DFT results

* bare GaSb(110) surface, reaction Zn(C2H5)2(g) → ZnC2H5* + C2H5* (dissociative adsorption; ZnC2H5 goes to the Sb atom and C2H5 to the Ga atom) at two bonded surface atoms (bare Ga and bare Sb), slab model with a 1.58 nm² lateral cell: r2SCAN+rVV10 Zn-Sb distance at the transition state (a bond that the reaction forms) 2.78 Å, C-Ga distance at the transition state (a bond that the reaction forms) 2.17 Å, Zn-C distance at the transition state (a bond that the reaction breaks) 2.27 Å, lower bound on the transition state's imaginary frequency 35 cm-1